First-principles data

We ran r²SCAN molecular dynamics on the recoil ejection of N from the surface of β-Si3N4(0001) carrying 6.0 Si–H/nm² and 6.0 NH/nm² (N bonded to 3 Si atoms of the slab and 1.01 Å lower than the highest atom, initial velocity along the outward normal, 1.50 nm² supercell, T = 0 K) (remark: not checked against measurements; from the kinematics of one elastic head-on hit from behind, so not a sputtering threshold) and found that its He ion energy at which the maximum energy transfer equals the threshold recoil energy is 18.5 eV, its Ne ion energy at which the maximum energy transfer equals the threshold recoil energy is 13.2 eV, its Ar ion energy at which the maximum energy transfer equals the threshold recoil energy is 16.7 eV, its Kr ion energy at which the maximum energy transfer equals the threshold recoil energy is 26.1 eV, its Xe ion energy at which the maximum energy transfer equals the threshold recoil energy is 36.8 eV and its critical electron-beam energy for recoil ejection is 76.1 keV.
We ran r²SCAN molecular dynamics on the recoil ejection of C from the surface of Si–H-terminated 4H-SiC(0001) (one H on each outermost Si) (recoil of an C lying 2.10 Å below the topmost atom (4 C-Si bonds to the surface) at 50° to the outward normal, random open azimuth, 0.98 nm² supercell at 0 K) (remark: not checked against measurements; it probably has to squeeze past another atom; from the kinematics of one elastic head-on hit from behind, so not a sputtering threshold) and found that its He ion energy at which the maximum energy transfer equals the threshold recoil energy is 27.4 eV, its Ne ion energy at which the maximum energy transfer equals the threshold recoil energy is 21.9 eV, its Ar ion energy at which the maximum energy transfer equals the threshold recoil energy is 28.9 eV, its Kr ion energy at which the maximum energy transfer equals the threshold recoil energy is 46.8 eV, its Xe ion energy at which the maximum energy transfer equals the threshold recoil energy is 66.8 eV and its critical electron-beam energy for recoil ejection is 102 keV.